When FeCoSi2 (P4/mmm, tetragonal) is calculated with BLYP (remark: doubtful: it includes the strain energy of another functional's geometry), the formation energy is 0.0 eV/atom.

When MgAgCl3 (R-3) (+4.5% biaxial strain in the (0001) plane, other dimensions held) is calculated with PET-OMAD-S+D3(BJ) (machine-learned potential), the E(ε) − E(0) is 19.64 meV/atom and the mean in-plane normal stress in the tension-positive convention is 3.435 GPa.

When Cu2HgIn2Se5 (Cm, monoclinic) is calculated with HSE06 hybrid DFT, the harmonic average of the effective mass of holes over crystal directions is 0.194 m0.

We ran r2SCAN+rVV10 on L12 ZnPt3 (with the lattice vectors of MnPt3) and found that its N(E) within ~0.2 eV of E_F is 0.832 states/eV per atom and its average Fermi velocity is 4.648 10⁵ m/s.

We ran vdW-DF on Sn2OBr2 (C2/m, monoclinic) (remark: doubtful: it relaxed to a cell whose proportions differ from the given one's by over 8%) and found that its m_e* is 0.75 m0.

We ran r2SCAN+D3(BJ) on sphalerite ZnSe and found that its calculated band-gap energy is 2.0 eV. As measured, it has a band gap of 2.6 eV (cubic).

When CsCl-type CoSi (Pm-3m, cubic) (-1.5% (001) biaxial strain) is calculated with MVS, the N(E) within ~0.2 eV of E_F is 0.561 states/eV per atom, the average Fermi velocity is 2.752 10⁵ m/s, the electron spin polarization in an energy window around E_F is -61.86 % and the largest local spin magnetic moment μ_spin is 0.764 Bohr magnetons.

When MgSc3Pd2 (P4/mmm, tetragonal) is calculated with PET-MAD-S 1.6 (machine-learned potential), the volume per atom is 20 Å³ per atom.